RuAsP [Pmn21]
functional: DFT-PBEsol
bulk modulus: 186 GPa

B2 TiRu [Pm-3m]
functional: DFT (r2SCAN)
bulk modulus: 230 GPa

trigonal HgCd5S3Se3 [P3m1]
functional: DFT-PBEsol
bulk modulus: 56 GPa

tetragonal YAg3P [P4mm]
functional: DFT-PBEsol
bulk modulus: 99 GPa

rhombohedral LaLuSbTe [R3m]
functional: MACE-MPA-0 (machine-learned potential)
bulk modulus: 56 GPa

monoclinic HfNb2TiC4 [P2/m]
functional: DFT-PBEsol
bulk modulus: 288 GPa

CuInSTe [I212121]
functional: DFT-PBEsol
bulk modulus: 61 GPa

InAl2P2Sb [Imm2]
functional: PET-OMAD-S (machine-learned potential)
bulk modulus: 65 GPa

MgZrAuZn [F-43m]
functional: PET-OMat-S (machine-learned potential)
bulk modulus: 99 GPa

hexagonal Ta4AuC2As [P-6m2]
functional: PET-OMat-S (machine-learned potential)
bulk modulus: 206 GPa

orthorhombic Eu2NiPdZn2Al4 [Amm2]
functional: SevenNet-l3i5 (machine-learned potential)
bulk modulus: 76 GPa

HfSnSi2CGe3 [Cm]
functional: DFT-PBEsol
bulk modulus: 80 GPa